First-principles data

| crystal | space group | theory | remark | heat of formation [eV/atom] | expt. |
|---|---|---|---|---|---|
| SrSc2HfO6 | R32 | r2SCAN | doubtful: it includes the strain energy of another functional's geometry | -3.5 | - |
| ordered Cd<sub>0.5</sub>Hg<sub>0.5</sub>Te | R3m | PBEsol | - | -0.3 | - |
| ruthenium palladium nickel silicide Ru<sub>2</sub>PdNiSi<sub>4</sub> | Pm | PBEsol | doubtful: it includes the strain energy of another functional's geometry | -0.6 | - |
| TaNbP2 | C2/m | rSCAN | doubtful: it includes the strain energy of another functional's geometry | -0.7 | - |
| MoO3 | Cmcm | PBEsol | doubtful: it includes the strain energy of another functional's geometry | -1.9 | MoO3 (Pnma): formation enthalpy -744.6 kJ/mol (298 K) |
| ilmenite-type ZnSnO3 | R-3 | SCAN | doubtful: it includes the strain energy of another functional's geometry | -1.7 | - |
| ordered Mg<sub>0.5</sub>Zn<sub>0.5</sub>Te | Cmmm | SevenNet-l3i5 (machine-learned potential) | - | -0.6 | - |
| strontium zirconium iron oxide Sr<sub>2</sub>ZrFeO<sub>6</sub> | Fm-3m | LAK | - | -2.9 | - |
| InGaB2N4 | P3m1 | r²SCAN+rVV10 | doubtful: it includes the strain energy of another functional's geometry | -0.3 | - |
| Zr3AlC2 MAX phase | P63/mmc | PET-OMat-S (machine-learned potential) | - | -0.8 | - |
| Zr<sub>3</sub>SiO<sub>8</sub> | R-3m | SevenNet-0 (machine-learned potential) | - | -3.0 | - |
| NaCuSe | P4/nmm | PET-OMat-S (machine-learned potential) | - | -0.6 | - |